Simulation summary

According to transition-state theory on HSE06-D3(BJ)//r²SCAN+rVV10, bis(ethylcyclopentadienyl)ruthenium adsorbed on a full inhibitor layer of tris(dimethylamino)(methyl)silane (bound by SiMe(NMe2)3 + H* → SiC5H15N2* + C2H7N; 0.7 per nm²) on methylated amorphous SiO$_{2}$ with 2.8 × 10¹⁴ Si-CH$_{3}$/cm² and 1.4 × 10¹⁴ OH/cm² (SiOCH model) (supercell area of 1.45 nm²) (remark: not checked against measurements; one patch of a glass that a learned potential made; the slab may have a lower form; with estimated vibrations) has an Arrhenius E$_{des}$ for intact molecular desorption at 250 °C of 0.67 eV, a 150 °C rate constant for desorption as the intact molecule, as log10(k/s⁻¹) of 10.2, a 250 °C rate constant for desorption as the intact molecule, as log10(k/s⁻¹) of 11.8 and a 350 °C rate constant for desorption as the intact molecule, as log10(k/s⁻¹) of 12.8.

At the transition-state theory on ωB97M-V//r²SCAN+rVV10 level, methoxo(methyl)bis(methylcyclopentadienyl)hafnium adsorbed on a-HfO$_{2}$ with an OH site density of 6.7 sites/nm² (supercell area of 1.19 nm²) (remark: not checked against measurements; one patch of a glass that a learned potential made) shows an Arrhenius E$_{des}$ for intact molecular desorption at 250 °C of 1.57 eV, a 150 °C rate constant for desorption as the intact molecule, as log10(k/s⁻¹) of 0.7, a 250 °C rate constant for desorption as the intact molecule, as log10(k/s⁻¹) of 4.3, a 350 °C rate constant for desorption as the intact molecule, as log10(k/s⁻¹) of 6.7 and a 450 °C rate constant for desorption as the intact molecule, as log10(k/s⁻¹) of 8.4.